{"formula": "Na4Ge2Te5", "sg": "P-1", "xc": "r²SCAN+rVV10", "4s orbital population per Ge atom (occupied states)": 1.4, "occupied Ge 4s band center relative to the valence band maximum [eV]": -8.98, "4p orbital population per Ge atom (occupied states)": 2.5, "5s orbital population per Te atom (occupied states)": 1.8, "occupied Te 5s band center relative to the valence band maximum [eV]": -10.28, "5p orbital population per Te atom (occupied states)": 4.7}
{"formula": "In₄P₆N₁₂S", "sg": "Cm", "xc": "r²SCAN", "hole effective mass at 18° from the a axis [m_e]": 1.1, "hole effective mass at 18° from the c* axis [m_e]": 2.1, "mh* along b [m_e]": 4.4}
{"formula": "Sr₃YCo₂O₈", "sg": "Pm", "xc": "r²SCAN+U", "intraband plasma frequency [eV]": 2.43, "square root of the mean-square Fermi velocity [×10⁵ m/s]": 7.11, "ρλ [×10⁻¹⁶ Ω m²]": 61.5, "minimum unscreened plasma frequency [eV]": 0.48, "ħω_p (max) [eV]": 3.04, "resistivity–mean free path product along the best axis [×10⁻¹⁶ Ω m²]": 40.1}
{"formula": "CaYB₁₂", "sg": "Fm3̄m", "xc": "r²SCAN", "reflectivity for light of wavelength 450 nm [%]": 28, "reflectivity for light of wavelength 550 nm [%]": 21, "reflectivity for light of wavelength 633 nm [%]": 13, "reflectivity for light of wavelength 650 nm [%]": 12}